Calculated properties

Compound	System	Theory	Remark	Solute segregation energy to the lowest-energy site from a substitutional site in bulk Rh (negative if bound) [eV]
fcc Rh symmetric tilt Σ5 (210)/[001] GB with Si solute	A = 0.81 nm² per solute	r²SCAN	this method missed its lab check	-0.92